Computed values

Calculations on In2Ga3Al3N8 (space group Pm, monoclinic) (+1% biaxial strain in the (100) plane) with PBEsol yield a distance from In to its farthest first-shell neighbor of 2.163 angstrom and an ε⊥ (normal to the (100) plane) of -0.839 %.

Calculations on InBNSb (space group Cm, monoclinic) (at 1 GPa) with PBE+D3(BJ) yield a distance from In to its farthest first-shell neighbor of 2.372 angstrom and a relative change in volume ΔV/V0 of -3.087 %.

Calculations on In2SbCl (space group Pmn2_1, orthorhombic) (+1% uniaxial strain along [010]) with PBEsol yield a distance from In to its farthest first-shell neighbor of 3.215 angstrom and a mean ε_trans of -0.262 %.

With PBEsol, we obtain for Cu3Ni3In2Sb2 (space group Pmm2) (-2.4% biaxial strain in the (001) plane) a distance from In to its farthest first-shell neighbor of 2.897 angstrom and an ε⊥ (normal to the (001) plane) of 2.751 %.

With rev-vdW-DF2, we obtain for InGaCl2Br2 (space group C2/m, monoclinic) (+2% biaxial strain in the (100) plane) a distance from In to its farthest first-shell neighbor of 3.776 angstrom and an ε⊥ (normal to the (100) plane) of -1.942 %.

With PBEsol, we obtain for AuIn2Sn2 (space group Aea2, orthorhombic) a distance from In to its farthest first-shell neighbor of 3.444 angstrom.

With r2SCAN+D3(BJ), we obtain for In4Ga4SSe7 (space group Pm) (+2.4% uniaxial strain along [010]) a distance from In to its farthest first-shell neighbor of 2.617 angstrom and a mean ε_trans of -0.608 %.

With PBEsol, we obtain for Cd2InVO6 (space group C2/m, monoclinic) (+2% uniaxial strain along [001]) a distance from In to its farthest first-shell neighbor of 2.183 angstrom and a mean ε_trans of -0.723 %.